Simulation summary

Mg15Ti in P-6m2 was studied in DFT-r2SCAN, where its mean Bader atomic volume of magnesium equals 18.8 Å³ and its mean Bader atomic volume of titanium equals 71.9 Å³.